Computed values

At the r2SCAN level, Mg2Zn11 [Pm-3] shows an imaginary part of the interband dielectric function at 3 eV of 15 and an imaginary part of the interband dielectric function at 5 eV of 2.1. At the r2SCAN+rVV10 level, C22H24N6O12Zn2 [P-1] shows a rate of change of the band gap with pressure of -41.5 meV/GPa, a computed ∂E_g/∂(ln V) of 0.77 eV, a computed hydrostatic deformation potential of the lowest direct gap (dE/d ln V) of 0.74 eV and a B of 18.5 GPa. According to r2SCAN, BaMg3Ga2 [C2/m] has an imaginary part of the interband dielectric function at 0.5 eV of 56, an imaginary part of the interband dielectric function at 0.75 eV of 34, an imaginary part of the interband dielectric function at 1 eV of 29, an imaginary part of the interband dielectric function at 1.25 eV of 24, an imaginary part of the interband dielectric function at 1.5 eV of 22 and an imaginary part of the interband dielectric function at 2 eV of 21. According to HSE06+SOC, Cu2ZnSnTe3Se [Cm] has a smallest eigenvalue of the electron effective-mass tensor of 0.18 m₀, a conduction-band effective mass along the heaviest axis of 0.28 m₀, a m_e* (DOS) of 0.21 m₀, an effective conduction band density of states (300 K) of 2.4e+18 cm^-3, a hole effective mass m_h* of 0.37 m₀ and a smallest principal hole effective mass of 0.20 m₀. According to r2SCAN, Ba2CuGeSi2 [Fmmm] has a mean Bader charge on barium atoms of 1.23 e, a mean Bader charge on copper atoms of -0.35 e, a mean Bader charge on germanium atoms of -0.88 e and a mean Bader charge on silicon atoms of -0.61 e. According to r2SCAN, HgThF6 [Fm-3m] has a ΔE_f of -3.25 eV atom⁻¹. At the r2SCAN level, MnSc2NpO8 [Cmmm] shows an energy separation to the next valence band of the same spin of 0.04 eV. At the r2SCAN level, Ir6Sn5B2 [P-62m] shows an imaginary part of the interband dielectric function at 0.5 eV of 24, an imaginary part of the interband dielectric function at 0.75 eV of 38, an imaginary part of the interband dielectric function at 1 eV of 36, an imaginary part of the interband dielectric function at 1.25 eV of 27, an imaginary part of the interband dielectric function at 1.5 eV of 17 and an imaginary part of the interband dielectric function at 2 eV of 17. According to r2SCAN, Ti4IrZn [C2/m] has a volume-normalized absorption cross section of a small nanosphere in water (400–700 nm) of 13 μm²/μm³ and a volume-normalized absorption cross section of a small nanosphere in water (700–1350 nm) of 3.6 μm²/μm³. At the r2SCAN+rVV10 level, YZnInTe3 [Pnma] shows an yttrium 4d occupation number per atom of 1.9, a zinc 3d occupation number per atom of 10, a centroid of the occupied Zn 3d PDOS (E_VBM = 0) of -7.42 eV, an indium 5s occupation number per atom of 1.9, a centroid of the occupied In 5s PDOS (E_VBM = 0) of -3.49 eV and an indium 5p occupation number per atom of 1.1. According to r2SCAN, Ag7Au2Al2 [C2/m] has an imaginary part of the interband dielectric function at 3 eV of 7.9 and an imaginary part of the interband dielectric function at 5 eV of 3.8. According to HSE06, Rb2MnZr2Se6 [C2/m] has a computed direct band gap of 1.83 eV. At the r2SCAN+U level, K2CoP4O12 [Cc] shows an elastic constant C46 of 1.9 GPa. According to r2SCAN+rVV10, YAlS3 [Ama2] has a first-neighbor distance r(Al–S) of 2.21 Å and a first-neighbor distance r(Y–S) of 2.66 Å. At the r2SCAN+U+rVV10 level, Hg3VS2F6 [C2/m] shows a mercury 5d occupation number per atom of 9.9, a centroid of the occupied Hg 5d PDOS (E_VBM = 0) of -6.32 eV, a vanadium 3d occupation number per atom of 2.7, a centroid of the occupied V 3d PDOS (E_VBM = 0) of -4.07 eV, a sulfur 3p occupation number per atom of 4.7 and a centroid of the occupied S 3p PDOS (E_VBM = 0) of -3.21 eV. According to r2SCAN+rVV10, Bi3In5S12 [Ia-3d] has an energy above the hull (EAH) of 74 meV/atom, a cohesive energy of 3.48 eV atom⁻¹, a density of 5.41 g/cm3 and a formation energy with SOC of -0.532 eV atom⁻¹. At the r2SCAN level, NaCrPaS4 [Imma] shows a Cr local moment of 3.13 Bohr magnetons and a Pa local moment of 0.55 Bohr magnetons. According to r2SCAN+rVV10, Tl2NpPuSe4 [P2/m] has a magnetization M of 0.00 μ_B/atom. According to r2SCAN, alpha-RuP4 [P2_1/c] has a mean Bader charge on ruthenium atoms of 0.20 e and a mean Bader charge on phosphorus atoms of -0.05 e. At the r2SCAN level, La3NiSi3 [Imm2] shows an average volume per atom of 23.6 A^3/atom. According to r2SCAN, Rh3Ir7 [C2/m] has a mean Bader charge on rhodium atoms of 0.13 e and a mean Bader charge on iridium atoms of -0.06 e. According to r2SCAN+SOC, SrSb2F12 [C2] has a spin splitting of the valence band of 0.00 meV and a magnitude of the conduction-band spin splitting of 0.00 meV. At the r2SCAN level, the 99Ru Mössbauer spectrum of 8H perovskite NaBa4Ru3O12 shows a mean isomer shift δ with respect to metallic ruthenium of 0.05 mm/s. According to r2SCAN+rVV10, MgZnBi [C2/m] has a zinc 3d occupation number per atom of 10, an E_F-referenced center of mass of the occupied Zn 3d partial DOS of -7.93 eV, a bismuth 6s occupation number per atom of 1.9, an E_F-referenced center of mass of the occupied Bi 6s partial DOS of -11.12 eV, a bismuth 6p occupation number per atom of 4.2 and an E_F-referenced center of mass of the occupied Bi 6p partial DOS of -2.67 eV.